First-principles data

MACE-MPA-0 (machine-learned potential) gives Zr4PtZn (space group C2/m) a B0 of 131 GPa.

HSE06@PBE predicts that the (110) facet of zinc-blende cadmium telluride (space group F4̄3m) (6.9-Å-thick slab) has a calculated electronic band gap of 2.2 eV. Experiment gives bulk CdTe (zinc blende, F-43m) a band gap of 1.5 eV.

PW91 predicts that the (001) surface of β-SbO2 (space group C2/c) (11.8 Å film) has a work function φ of 5.1 eV.

GGA-PBE gives the (110) facet of cubic MoOS (space group F4̄3m) (7.8-Å-thick slab) (remark: doubtful: the cells may differ in a second way, such as a distortion that only some of them made, so their differences needn't come from the stated change) a net magnetization of 0.2 μB per atom.

GGA-PBEsol gives the (0001) facet of A-type yttrium(III) oxide (space group P3̄m1) (11.6-Å-thick slab) an ionization potential of 6.4 eV.

GGA-PBEsol predicts that a sheet of VSe2 (under +1.5% of biaxial strain in its plane) (remark: not the ground state) has a unit-cell parameter a of 3.314 angstrom and a distance between the outermost atomic planes of 3.122 angstrom.

GGA-PBE predicts that tetragonal CuSnP₂ (space group I4̄2d) has an enthalpy of formation of 0.0 eV per atom.

r²SCAN gives Ge substituting for B (next to 4 N) in B4N3As (space group Pmm2) (6.25% Ge) (remark: doubtful) a DOS within ~0.4 eV of EF of 0.068 states/eV per atom.

GGA-PBEsol gives the neutral O vacancy (VO) (next to 2 Ge and 1 Sn) in orthorhombic SnGeO₄ (space group Cmmm) (24-site supercell) a calculated largest energy gap near the Fermi level of 1.610 eV and a calculated highest occupied to lowest unoccupied eigenvalue gap of 1.610 eV.

GGA-PBEsol gives Nb substituting for Ti in TiSi3O8 (space group P2/m) (1 in 4) a unit-cell parameter a of 4.312 angstrom, a b of 2.730 angstrom, a unit-cell parameter c of 8.698 angstrom, a mean distance between the dopant and its 6 nearest neighbours of 1.968 angstrom and a relative change in volume per atom of 0.854 %.

GGA-PBEsol gives a thin (001)-oriented layer of titanium monocarbide (~11 Å thick, outermost Ti replaced by Zr) a DOS within ~0.2 eV of EF of 0.225 states/eV per atom.

GGA-PBE predicts that orthorhombic magnesium orthostannate (space group Pbam) has a unit-cell parameter a of 5.214 angstrom, a b of 9.939 angstrom, a unit-cell parameter c of 3.109 angstrom, a theoretical density of 4.768 g/cm^3, an avg. NN distance rNN of 2.052 angstrom and a mean separation ⟨d⟩ between magnesium and its 6 closest neighbors of 2.167 angstrom. Measurements on Mg2SnO4 (Fd-3m) find a density of 4.74 g/cm³.

GGA-PBE gives the neutral Zn vacancy (VZn) (site 1 of 3) in monoclinic MgHgZn₃S₅ (space group Cm) (30-site supercell) a mean outward relaxation of the nearest neighbours around the defect of 0.011 angstrom and a maximum displacement of a host atom from its unrelaxed position of 0.235 angstrom.

DFT-LDA predicts that Mg3Cu2Ag3 (space group C222) has an enthalpy of formation of -0.1 eV per atom.

DFT-LDA gives the (100) surface of ZrO2 (space group P42/nmc) (8.9 Å film) a surface energy γ of 1.7 J m⁻². Experimentally, ZrO2 (tetragonal, P42/nmc) has a mean surface energy of 0.9 J/m² (nanostructure, surface enthalpy, nanocrystalline samples, area from XRD crystallite size, oxide melt solution calorimetry).

GGA-PBE gives the (100) surface of Co3PdGe4 (space group C2/m) (11.6 Å film) a DOS within ~0.2 eV of EF of 0.743 states/eV per atom.